Computed values

| Compound | Symmetry | Method | Result |
|---|---|---|---|
| Y₄TaN₅ | No. 79 | r2SCAN | interband ε2 (3 eV) 1.6; interband ε2 (5 eV) 5.4 |
| YPd3Sn2 | P63/mmc | r2SCAN | interband ε2 (3 eV) 9.6; interband ε2 (5 eV) 6.5 |
| AgNi₂Se₃ | No. 164 | r2SCAN | interband ε2 (3 eV) 8.9; interband ε2 (5 eV) 5.6 |
| SrCaBi | No. 129 | r²SCAN+rVV10 | interband ε2 (3 eV) 16; interband ε2 (5 eV) 4.8 |
| Ta4AuGaC2 | P-6m2 | r2SCAN | interband ε2 (3 eV) 16; interband ε2 (5 eV) 8.8 |
| Sc₆Pd₅Pt | No. 71 | r2SCAN | interband ε2 (0.5 eV) 21; interband ε2 (0.75 eV) 12; interband ε2 (1 eV) 15; interband ε2 (1.25 eV) 9.4; interband ε2 (1.5 eV) 6.9; interband ε2 (2 eV) 4.9 |
| CaLa₃Al₈ | No. 160 | r2SCAN | interband ε2 (3 eV) 15; interband ε2 (5 eV) 7.0 |
| Ag5Zn6Ga | Immm | r2SCAN | interband ε2 (3 eV) 9.5; interband ε2 (5 eV) 2.5 |
| Ac₃V₂N₆ | No. 139 | r2SCAN | interband ε2 (0.5 eV) 1.3; interband ε2 (0.75 eV) 2.9; interband ε2 (1 eV) 2.4; interband ε2 (1.25 eV) 2.2; interband ε2 (1.5 eV) 4.0; interband ε2 (2 eV) 7.9 |
| Fe₂Ni₅Cu | No. 139 | r2SCAN | interband ε2 (0.5 eV) 29; interband ε2 (0.75 eV) 27; interband ε2 (1 eV) 24; interband ε2 (1.25 eV) 31; interband ε2 (1.5 eV) 36; interband ε2 (2 eV) 27 |
| Sr₂MgAg | No. 123 | r2SCAN | interband ε2 (0.5 eV) 56; interband ε2 (0.75 eV) 25; interband ε2 (1 eV) 8.7; interband ε2 (1.25 eV) 4.5; interband ε2 (1.5 eV) 3.8; interband ε2 (2 eV) 9.2 |
| Y₃MgAgAu₂Cd₂ | No. 38 | r2SCAN | interband ε2 (0.5 eV) 62; interband ε2 (0.75 eV) 44; interband ε2 (1 eV) 30; interband ε2 (1.25 eV) 21; interband ε2 (1.5 eV) 18; interband ε2 (2 eV) 19 |
| Y₃Au₈Al₃ | No. 12 | r2SCAN | interband ε2 (3 eV) 8.3; interband ε2 (5 eV) 7.6 |
| La2Pd6Ga | R-3m | r2SCAN | interband ε2 (0.5 eV) 42; interband ε2 (0.75 eV) 24; interband ε2 (1 eV) 18; interband ε2 (1.25 eV) 19; interband ε2 (1.5 eV) 15; interband ε2 (2 eV) 18 |
| Y3Ir2Al9 | Immm | r2SCAN | interband ε2 (0.5 eV) 26; interband ε2 (0.75 eV) 29; interband ε2 (1 eV) 35; interband ε2 (1.25 eV) 37; interband ε2 (1.5 eV) 32; interband ε2 (2 eV) 24 |
| Nb₂RhTe₆ | No. 12 | r²SCAN+rVV10 | interband ε2 (0.5 eV) 49; interband ε2 (0.75 eV) 31; interband ε2 (1 eV) 21; interband ε2 (1.25 eV) 16; interband ε2 (1.5 eV) 12; interband ε2 (2 eV) 11 |
| Ta₃AuN | No. 63 | r2SCAN | interband ε2 (3 eV) 19; interband ε2 (5 eV) 8.4 |
| ThNi2B2C | I4/mmm | r2SCAN | interband ε2 (0.5 eV) 17; interband ε2 (0.75 eV) 11; interband ε2 (1 eV) 8.6; interband ε2 (1.25 eV) 11; interband ε2 (1.5 eV) 22; interband ε2 (2 eV) 22 |
| LaRh₂Pd₃ | No. 65 | r2SCAN | interband ε2 (3 eV) 13; interband ε2 (5 eV) 7.5 |
| ScIr₂Ga | No. 123 | r2SCAN | interband ε2 (0.5 eV) 23; interband ε2 (0.75 eV) 23; interband ε2 (1 eV) 26; interband ε2 (1.25 eV) 27; interband ε2 (1.5 eV) 23; interband ε2 (2 eV) 23 |
| Pd₄AuIn | No. 12 | r2SCAN | interband ε2 (3 eV) 10; interband ε2 (5 eV) 5.2 |
| Ca₂Pt₆Ge | No. 12 | r2SCAN | interband ε2 (0.5 eV) 47; interband ε2 (0.75 eV) 53; interband ε2 (1 eV) 44; interband ε2 (1.25 eV) 40; interband ε2 (1.5 eV) 37; interband ε2 (2 eV) 21 |
| YCo2Ga5 | Immm | r2SCAN | interband ε2 (0.5 eV) 51; interband ε2 (0.75 eV) 44; interband ε2 (1 eV) 31; interband ε2 (1.25 eV) 24; interband ε2 (1.5 eV) 19; interband ε2 (2 eV) 17 |
| LaRh₆SiAs₃ | No. 187 | r2SCAN | interband ε2 (0.5 eV) 42; interband ε2 (0.75 eV) 28; interband ε2 (1 eV) 19; interband ε2 (1.25 eV) 18; interband ε2 (1.5 eV) 23; interband ε2 (2 eV) 22 |
| Cu₈Ga₂Al | No. 12 | r2SCAN | interband ε2 (3 eV) 11; interband ε2 (5 eV) 7.3 |
| Hf₈RhCu₃ | No. 123 | r2SCAN | interband ε2 (3 eV) 17; interband ε2 (5 eV) 10 |
| C15 LaRh₂ | - | r2SCAN | interband ε2 (3 eV) 18; interband ε2 (5 eV) 9.8 |
| Sc₆Sn₂O | No. 164 | r2SCAN | interband ε2 (3 eV) 11; interband ε2 (5 eV) 8.4 |
| Ca₂PtGe₂ | No. 12 | r2SCAN | interband ε2 (0.5 eV) 28; interband ε2 (0.75 eV) 20; interband ε2 (1 eV) 15; interband ε2 (1.25 eV) 12; interband ε2 (1.5 eV) 12; interband ε2 (2 eV) 13 |
| HfZr₄C₄ | No. 87 | r2SCAN | interband ε2 (3 eV) 10; interband ε2 (5 eV) 8.4 |
| HfTiBiP | No. 164 | r2SCAN | interband ε2 (0.5 eV) 60; interband ε2 (0.75 eV) 47; interband ε2 (1 eV) 34; interband ε2 (1.25 eV) 27; interband ε2 (1.5 eV) 22; interband ε2 (2 eV) 17 |
| SrScSb | No. 129 | r²SCAN+rVV10 | interband ε2 (0.5 eV) 12; interband ε2 (0.75 eV) 13; interband ε2 (1 eV) 12; interband ε2 (1.25 eV) 12; interband ε2 (1.5 eV) 11; interband ε2 (2 eV) 5.5 |